First-principles data

- SmCoGe in P4/nmm, #129: PET-OMat-S (machine-learned potential) E_f -0.63 eV per atom
- tetragonal scheelite BiVO4 in I41/a, +1.6% biaxial strain in the (001) plane: TASK hole effective mass (harmonic mean over directions) 1.181 m_0